DFT results

- MoFe2Pt3 (P4/mmm): HSE06 density of electronic states g(E) within roughly 0.2 eV on either side of the Fermi level 0.419 states/eV per atom, DOS spin polarization near EF -23.73 %, max. atomic spin moment ms 3.470 μ_B
- Hf2WSi2 (P4/mbm), (100)-oriented surface, thickness t = 6.6 Å: PBEsol density of electronic states g(E) within roughly 0.2 eV on either side of the Fermi level 0.907 states/eV per atom
- TaFePt2 (I4/mmm), (100) surface, 7.7 Å film: rev-vdW-DF2 density of electronic states g(E) within roughly 0.2 eV on either side of the Fermi level 0.979 states/eV per atom, DOS spin polarization near EF -14.18 %, max. atomic spin moment ms 2.761 μ_B
- Cu3Al (P63/mmc), (10-10)-oriented surface, thickness t = 8.9 Å: WC density of electronic states g(E) within roughly 0.2 eV on either side of the Fermi level 0.305 states/eV per atom
- Y4Ga2N (I4/mmm): r²SCAN+D3(BJ)+SOC density of electronic states g(E) within roughly 0.2 eV on either side of the Fermi level 0.468 states/eV per atom
- Sc3Pt2 (P-3m1), (10-10) surface, 15.7 Å film: HSE06 density of electronic states g(E) within roughly 0.2 eV on either side of the Fermi level 0.563 states/eV per atom
- Sc5MnCu4 (P4/mmm), (110)-oriented surface, thickness t = 6.7 Å: LDA density of electronic states g(E) within roughly 0.2 eV on either side of the Fermi level 1.142 states/eV per atom, max. atomic spin moment ms 3.685 μ_B
- ScAuIn, (11-20)-cut slab, with a thickness of about 9 Å: OFR2 density of electronic states g(E) within roughly 0.2 eV on either side of the Fermi level 1.009 states/eV per atom
- LaScCu4 (P6/mmm), (10-10)-oriented surface, thickness t = 7.3 Å: HSE06 density of electronic states g(E) within roughly 0.2 eV on either side of the Fermi level 0.605 states/eV per atom
- CaScSe2 (R-3m), (11-20)-oriented surface, thickness t = 3.9 Å: PBEsol density of electronic states g(E) within roughly 0.2 eV on either side of the Fermi level 0.935 states/eV per atom
- Au8Ag (I4/mmm), (110)-oriented surface, thickness t = 6.1 Å: r²SCAN+SOC (remark: doubtful) density of electronic states g(E) within roughly 0.2 eV on either side of the Fermi level 0.331 states/eV per atom
- ScTi2Ru3 (P4/mmm), (101) surface, 11.7 Å film: HSE06 density of electronic states g(E) within roughly 0.2 eV on either side of the Fermi level 0.286 states/eV per atom
- VB3 (C2/m), (001)-oriented surface, thickness t = 16.5 Å: BLYP density of electronic states g(E) within roughly 0.2 eV on either side of the Fermi level 0.388 states/eV per atom
- Ag3Cu (P-6m2), (11-20) surface, 7.0 Å film: HSE06 (remark: doubtful: the cells may differ in a second way, such as a distortion that only some of them made, so their differences needn't come from the stated change) density of electronic states g(E) within roughly 0.2 eV on either side of the Fermi level 0.246 states/eV per atom
- Ti3Al7 (C2/m): SCAN+rVV10 density of electronic states g(E) within roughly 0.2 eV on either side of the Fermi level 0.446 states/eV per atom
- ScHfIrCo (F-43m): r²SCAN+SOC density of electronic states g(E) within roughly 0.2 eV on either side of the Fermi level 0.310 states/eV per atom, max. atomic spin moment ms 1.493 μ_B, largest single-atom μ_orb (magnitude) 0.045 μ_B